At the transition-state theory with Eckart tunneling on PBE0-D3(BJ)//ωB97X-D3(BJ) level, the gas-phase reaction Hf(CH3)2Cp2 + SiCl(OSiH3)3 → Hf(CH3)Cp2Cl + Si(CH3)(OSiH3)3 (second reactant: a molecular model of a chloride; surface modeled: silica) (remark: not checked against measurements; part of the path wasn't followed, so the barrier may be higher) shows a log10(k_∞/cm³ molecule⁻¹ s⁻¹) at 100 °C of -33.0, a log10(k_∞/cm³ molecule⁻¹ s⁻¹) at 200 °C of -29.9, a log10(k_∞/cm³ molecule⁻¹ s⁻¹) at 300 °C of -27.8 and a log10(k_∞/cm³ molecule⁻¹ s⁻¹) at 400 °C of -26.4.
At the transition-state theory with Eckart tunneling on PBE0-D3(BJ)//ωB97X-D3(BJ) level, the gas-phase oxidative insertion of Rh(cod)(acac) into Si2H6 to form Rh(SiH3)2(cod)(acac) (acac: acetylacetonate, cod: 1,5-cyclooctadiene) (remark: the same calculation in ωB97M-V missed its lab check on rates; may be far slower at low pressure) shows a log10(k_∞/cm³ molecule⁻¹ s⁻¹) at 100 °C of -21.9, a log10(k_∞/cm³ molecule⁻¹ s⁻¹) at 200 °C of -20.5, a log10(k_∞/cm³ molecule⁻¹ s⁻¹) at 300 °C of -19.5 and a log10(k_∞/cm³ molecule⁻¹ s⁻¹) at 400 °C of -18.9.
At the transition-state theory with Eckart tunneling on PW6B95-D3(BJ)//ωB97X-D3(BJ) level, the gas-phase protolysis Si(CH3)3(N(CH3)2) + CH3OH → Si(CH3)3(OCH3) + HN(CH3)2 (remark: the same calculation in ωB97M-V missed its lab check on rates) shows a log10(k_∞/cm³ molecule⁻¹ s⁻¹) at 100 °C of -26.0, a log10(k_∞/cm³ molecule⁻¹ s⁻¹) at 200 °C of -23.7, a log10(k_∞/cm³ molecule⁻¹ s⁻¹) at 300 °C of -22.1 and a log10(k_∞/cm³ molecule⁻¹ s⁻¹) at 400 °C of -21.0.
According to transition-state theory with Eckart tunneling on r²SCAN-D4//ωB97X-D3(BJ), the gas-phase ligand exchange WH2Cp2 + Zn(C2H5)2 → WH(C2H5)Cp2 + ZnH(C2H5) (remark: not checked against measurements; part of the path wasn't followed, so the barrier may be higher) has a log10(k_∞/cm³ molecule⁻¹ s⁻¹) at 100 °C of -32.0, a log10(k_∞/cm³ molecule⁻¹ s⁻¹) at 200 °C of -28.7, a log10(k_∞/cm³ molecule⁻¹ s⁻¹) at 300 °C of -26.4 and a log10(k_∞/cm³ molecule⁻¹ s⁻¹) at 400 °C of -24.9.
At the transition-state theory with Eckart tunneling on PBE0-D3(BJ)//ωB97X-D3(BJ) level, the ligand-exchange pathway from SiBr4 + AlH(CH3)2 to SiHBr3 + Al(CH3)2Br in the gas phase (remark: not checked against measurements; overstated, as the saddle lies below the reactants) shows a log10(k_∞/cm³ molecule⁻¹ s⁻¹) at 100 °C of -13.6, a log10(k_∞/cm³ molecule⁻¹ s⁻¹) at 200 °C of -13.9, a log10(k_∞/cm³ molecule⁻¹ s⁻¹) at 300 °C of -14.0 and a log10(k_∞/cm³ molecule⁻¹ s⁻¹) at 400 °C of -14.1.
According to transition-state theory with Eckart tunneling on ωB97M-V//ωB97X-D3(BJ), the gas-phase abstraction Ir(MeCp)(chd) + NH2 → Ir(cyclo[C(CH2)CHCHCHCH])(chd) + NH3 (chd: 1,3-cyclohexadiene) (remark: not checked against measurements) has a log10(k_∞/cm³ molecule⁻¹ s⁻¹) at 100 °C of -17.1, a log10(k_∞/cm³ molecule⁻¹ s⁻¹) at 200 °C of -16.6, a log10(k_∞/cm³ molecule⁻¹ s⁻¹) at 300 °C of -16.1 and a log10(k_∞/cm³ molecule⁻¹ s⁻¹) at 400 °C of -15.7.
According to transition-state theory with Eckart tunneling on PW6B95-D3(BJ)//ωB97X-D3(BJ), the ligand-exchange pathway from In(CH3)3 + SiH(CH3)3 to InH(CH3)2 + Si(CH3)4 in the gas phase (remark: not checked against measurements) has a log10(k_∞/cm³ molecule⁻¹ s⁻¹) at 100 °C of -34.2, a log10(k_∞/cm³ molecule⁻¹ s⁻¹) at 200 °C of -30.3, a log10(k_∞/cm³ molecule⁻¹ s⁻¹) at 300 °C of -27.7 and a log10(k_∞/cm³ molecule⁻¹ s⁻¹) at 400 °C of -25.9.
At the transition-state theory with Eckart tunneling on r²SCAN-D4//ωB97X-D3(BJ) level, the ligand-exchange pathway from MoOCl4 + SiH2Cl2 to MoH(O)Cl3 + SiHCl3 in the gas phase (remark: not checked against measurements) shows a log10(k_∞/cm³ molecule⁻¹ s⁻¹) at 100 °C of -25.5, a log10(k_∞/cm³ molecule⁻¹ s⁻¹) at 200 °C of -23.3, a log10(k_∞/cm³ molecule⁻¹ s⁻¹) at 300 °C of -21.8 and a log10(k_∞/cm³ molecule⁻¹ s⁻¹) at 400 °C of -20.8.